First-principles data

Calculations on Sb2Te5 (C2/m) with r2SCAN+rVV10 yield a calculated direct band gap of 0.51 eV and a calculated E_gap with SO coupling of 0.29 eV.